Computed values

Crystal & Space group & System & Theory & Computed energy band gap [eV] \\
\hline
HfSn3O8 & Pm & +1.6% uniaxial strain along [100], other dimensions held & PBE & 2.21 \\